Simulation summary

formula; case; method; remark; result
zero-bias MIM junction of FE ZrO₂(111) (Pca2_1) with Ru(0001) on both sides; 6 cation planes thick, hcp Ru strained to fit the film, abrupt single-domain model, polarization counted from cubic fluorite, with 1/2 O added and 1/2 H added for each outermost cation at its top interface, polarized toward the top interface, at the interface that the polarization points away from; r2SCAN+rVV10; not checked against measurements; "density of atomic contacts across the interface between film-side O and electrode-side Ru 10.9 per nm²; min. contact length (film O to electrode Ru) 1.97 Å; average O(film)–Ru(electrode) contact distance 2.17 Å; density of atomic contacts across the interface between film-side Zr and electrode-side Ru 30.6 per nm²; min. contact length (film Zr to electrode Ru) 2.98 Å; average Zr(film)–Ru(electrode) contact distance 3.42 Å"
shorted FeCAP made of (001)-oriented Pca21 Hf₀.₅Zr₀.₅O₂ and (100)-oriented, oxygen-terminated RuO₂ electrodes; 8 cation planes thick, ordered alloy, rutile RuO2 strained to fit the film, abrupt single-domain model, polarization counted from cubic fluorite, with 1 O removed for each outermost cation at its top interface, polarized away from the top interface, at the interface that the polarization points away from; r2SCAN+rVV10; "not checked against measurements; an electrode reconstructed; the film reconstructed here"; "density of atomic contacts across the interface between film-side O and electrode-side Ru 1.3 per nm²; min. contact length (film O to electrode Ru) 2.25 Å; average O(film)–Ru(electrode) contact distance 2.25 Å; density of atomic contacts across the interface between film-side Hf and electrode-side Ru 7.6 per nm²; min. contact length (film Hf to electrode Ru) 2.62 Å; average Hf(film)–Ru(electrode) contact distance 3.26 Å"